First-principles data

With HSE06@PBE, we obtain for Al4P3As (Cm, No. 8) a calculated band gap of 2.16 eV. Calculations on Si2Se3S (Cm, No. 8) with PBE+D3(BJ) yield a hole mass (harmonic mean over directions) of 1.339 m_e and an energy of mixing from SiSe2 and SiS2 in the Ibam structure of 3.635 meV/atom. Calculations on CdO (001) (Fm-3m, No. 225) (9.4 Å film) with RPBE (remark: doubtful) yield a work function of 4.74 eV. With DFT (r2SCAN), we obtain for Ga substituting for Zn in Mg3ZnO4 (P2/m) (1 in 4) a lattice constant a of 5.196 Å, a lattice constant b of 3.002 Å, a lattice constant c of 9.962 Å, a mean distance from the doped site to its 6 nearest neighbours of 2.108 Å and a change in volume per atom of 1.692 %. With hybrid DFT (HSE06), we obtain for a (100)-oriented surface of thorite (ThSiO4) (10.7 Å film) a calculated smallest direct gap of 6.132 eV. With revPBE, we obtain for pyrite-type IrO2 (remark: doubtful: it includes the strain energy of another functional's geometry) a formation energy of -0.49 eV per atom. In the lab, IrO2 (P42/mnm) shows a formation enthalpy of -241.5 kJ/mol (298 K). Calculations on HgZn7Se4S4 (Pm, No. 6) with DFT (PBE) yield an electron effective mass of 0.11 electron masses. With HSE06@PBE, we obtain for a (001)-oriented surface of cassiterite (SnO2) (4.9 Å film) an ionization energy of 7.65 eV. When SnO2 (P42/mnm) is measured, the ionisation energy is 7.9 eV.